First-principles data

Compound  Space group  Case  Theory  Remark  Result
La6IrRhO14  C2/m  -  PBEsol+SOC  doubtful  density of states within about 0.4 eV of the Fermi level 0.548 states/eV per atom; largest spin moment on one atom 0.028 μB; energy of mixing from La3IrO7 and La3RhO7 in the Cmcm structure -0.850 meV/atom
V2Pd3  I4/mmm  Ni on the Pd site (next to 4 Pd and 8 V), substitution level 1/15  r2SCAN meta-GGA  -  substitution energy 0.23 eV
MgY2HfO6  P21/c  neutral Mg vacancy, 40-atom simulation cell  r2SCAN meta-GGA  -  mean outward shift of the defect site's first shell of neighbours 0.085 Å; largest shift of a host atom 0.163 Å
stannite copper cadmium germanium selenide  I-42m  Sc on the Cd site, substitution level 1/5  r2SCAN+D3(BJ)  -  substitution energy -1.58 eV
W2Al5  P4/mbm  neutral Al vacancy (site 2 of 2), 42-atom cell, W-rich growth conditions  r2SCAN meta-GGA  doubtful: a label or description may not fit the structure that was computed  defect formation energy 1.77 eV
lutetium oxybromide  R-3m  nanosheet, 2-layer  r2SCAN+D3(BJ)  -  electron affinity 3.20 eV
NpSi3  P4/mmm  Hf substituting for Np, 1 in 8  HSE06 hybrid DFT  -  density of states within about 0.4 eV of the Fermi level 0.410 states/eV per atom; spin polarisation near the Fermi level 4.89 %; largest spin moment on one atom 3.131 μB
Mo6Ag  Fmmm  (010) surface, 8.8 Å film  BEEF-vdW  doubtful: it includes the strain energy of another functional's geometry  surface energy 2.43 J/m²
YGa4Al  Pmma  Cd on the Al site, substitution level 1/4  r2SCAN meta-GGA  -  lattice constant c 8.873 Å; mean distance from the doped site to its 12 nearest neighbours 2.998 Å; change in volume per atom 1.574 %
Ga3Al2N3P2  R3m  -  r2SCAN meta-GGA  -  energy of formation -0.53 eV per atom
La6In2C  Fm-3m  -  r2SCAN meta-GGA  -  lattice constant a 10.34 Å
CsRb3Pd2Se4  Cm  -  SevenNet-l3i5+D3(BJ) (machine-learned potential)  -  transverse speed of sound in a polycrystal 1.547 km/s; elastic Debye temperature 166.2 K